Computed values

At the r2SCAN+rVV10 level, wurtzite-type Ga0.75Sc0.25N with yttrium substituted on 4.17% of the cation sites (no applied stress, one SQS realization with cell contents Ga34Sc12Y2N48) (remark: not checked against measurements) shows an electromechanical coupling coefficient k_t² of 9.3 %.
According to r²SCAN, Li/P co-substituted wurtzite AlN with cation-site fractions of 8.33% Li and 8.33% P (no applied stress, one SQS realization with cell contents Al40Li4P4N48) (remark: the same calculation in r2SCAN+rVV10 missed its lab check) has an electromechanical coupling coefficient k_t² of 4.5 %.
According to r2SCAN+rVV10, wurtzite Al0.67Sc0.33N with Y on 8.33% of the cation sites ((0001) film at -2% biaxial strain, one quasi-random Al28Sc16Y4N48 cell) (remark: this method missed its lab check) has an electromechanical coupling coefficient k_t² of 12.9 %.
According to DFT-LDA, wurtzite-type AlN with yttrium substituted on 25% of the cation sites (no applied stress, one SQS realization with cell contents Al36Y12N48) (remark: the same calculation in r2SCAN+rVV10 missed its lab check) has an electromechanical coupling coefficient k_t² of 13.5 %.
According to HSE, wurtzite-type GaN with lanthanum substituted on 25% of the cation sites (no applied stress, one SQS realization with cell contents Ga36La12N48) (remark: not checked against measurements) has an electromechanical coupling coefficient k_t² of 2.5 %.
According to r2SCAN+rVV10, wurtzite-type GaN with yttrium substituted on 33.3% of the cation sites ((0001) thin film under 0% biaxial strain, one quasirandom Ga32Y16N48 supercell) (remark: not checked against measurements) has an electromechanical coupling coefficient k_t² of 11.0 %.
According to DFT-LDA, w-AlN:(Mg,O) with Mg substituting 8.33% of cations and O substituting 8.33% of anions (no applied stress, one SQS realization with cell contents Al44Mg4N44O4) (remark: the same calculation in r2SCAN+rVV10 missed its lab check) has an electromechanical coupling coefficient k_t² of 9.6 %.
At the GGA-PBEsol level, Ca/Hf co-substituted wurtzite AlN with cation-site fractions of 25% Ca and 25% Hf (no applied stress, one SQS realization with cell contents Al24Ca12Hf12N48) (remark: the same calculation in r2SCAN+rVV10 missed its lab check) shows an electromechanical coupling coefficient k_t² of 28.5 %.